First-principles data

The (110) surface of antifluorite K2O in Fm-3m (11.2 Å film) was studied in PBE (remark: doubtful: it includes the strain energy of another functional's geometry), where its surface energy equals 0.30 J/m2.

a rock-salt zinc(II) oxide(110) slab (slab thickness = 7.7 Å) was studied in PW91 (remark: doubtful: it includes the strain energy of another functional's geometry), where its surface energy equals 1.43 J/m2.

The (010) surface of CuBiTeSe in Pmc21 (4.4 Å film) was studied in PW91 (remark: doubtful: it includes the strain energy of another functional's geometry), where its surface energy equals 0.12 J/m2.

a TiMo4(110) slab in I4/m, No. 87 (slab thickness = 15.0 Å) was studied in PBE, where its surface energy equals 3.10 J/m2.

Within LDA, the (10-10) surface of wurtzite GaN in P63mc (11.2 Å film) (remark: doubtful: it includes the strain energy of another functional's geometry) is found to have a surface energy of 1.98 J/m2.

Within r2SCAN, a Ta2Nb2C3(11-20) slab in R3m, No. 160 (slab thickness = 6.2 Å) (remark: doubtful: it includes the strain energy of another functional's geometry) is found to have a surface energy of 3.46 J/m2.

The (100) surface of SiGeO4 in P21 (8.8 Å film) was studied in PBEsol (remark: doubtful: it includes the strain energy of another functional's geometry), where its surface energy equals 1.20 J/m2.

The (111) face of cesium hexachlorostannate(IV) (Cs2SnCl6) in Fm-3m, No. 225 (slab thickness = 11.5 Å) was studied in LDA, where its surface energy equals 0.12 J/m2.

Within PBE+D3(BJ), an In2AlSbAs2(11-20) slab in P3m1, No. 156 (slab thickness = 8.7 Å) (remark: doubtful: it includes the strain energy of another functional's geometry) is found to have a surface energy of 0.56 J/m2.

Within MEAM (force field), the (0001) surface of η-TiNi3 in P63/mmc (6.2 Å film) is found to have a surface energy of 2.10 J/m2.

Within r2SCAN+rVV10, the (110) surface of Rb2ClI in P4/mmm (14.6 Å film) (remark: doubtful: it includes the strain energy of another functional's geometry) is found to have a surface energy of 0.22 J/m2.

Within WC, a LiCoF4(010) slab in P21/c, No. 14 (slab thickness = 4.8 Å) (remark: not the ground state; doubtful: it includes the strain energy of another functional's geometry) is found to have a surface energy of 0.44 J/m2.